Within HSE06, monoclinic ordered ZnSiP0.5SbAs0.5 (space group C2) ((001)-plane biaxial strain: +3%) is found to have a mean atomic volume of 24.7 Å³ per atom.
Within r²SCAN, hexagonal AuAgCs6S2 (space group P-6m2) is found to have a mean atomic volume of 52.8 Å³ per atom.
orthorhombic CuPt (space group Pmmn) was studied in PET-OMat-S (machine-learned potential), where its mean atomic volume equals 14.0 Å³ per atom.
Within r²SCAN, Sc3CoAl (space group P63/mmc) is found to have a mean atomic volume of 20.0 Å³ per atom.